Simulation summary

RPBE at r2SCAN's lattice gives Ca on Hf's site next to N on O's site in monoclinic HfO2 (P21/c) (charge +1, at a 3-fold site of O, C1 symmetry) a N-O bond distance at the defect site of 1.277 angstrom.

RPBE at r2SCAN's lattice predicts that interstitial N in α-quartz SiO2 (P3221) (charge 0, C1 symmetry) has a N-O bond distance at the defect site of 1.324 angstrom.